With DFT (PBE), we obtain for As substituting for P in BaIr2P2 (I4/mmm) (10% As) a D(E) averaged from about 0.4 eV below to about 0.4 eV above EF of 0.455 states/eV per atom.

Calculations on AlGaInAs3(11-20) (P3m1) (6.2 Å film) with revTPSS yield an E_vac − E_VBM of 5.1 eV.

With LDA+U, we obtain for CoSbS(001) (P2_13) (11.7 Å film) (remark: doubtful: it includes the strain energy of another functional's geometry) a surface formation energy of 1.2 J m⁻².

With hybrid DFT (HSE06), we obtain for Bi2Sb2Se3Te3 (Cm) a calculated smallest direct gap of 0.422 eV.

Calculations on MoNbS4 (Pmn2_1) with DFT (r2SCAN) yield a mean atomic volume of 19 Å^3/atom.

With PET-OMat-S (machine-learned potential), we obtain for zincblende BiGa(110) (11.2 Å film) a surface formation energy of 0.3 J m⁻².

Calculations on Co2Cu (P-3m1) with MEAM (force field) yield a minimum optical phonon frequency ω_min at the Γ point (imaginary modes negative) of 110.3 1/cm.

Calculations on TiHfSi8C10 (Cm) with revPBE (remark: doubtful: it includes the strain energy of another functional's geometry) yield a formation enthalpy of -0.1 eV/atom.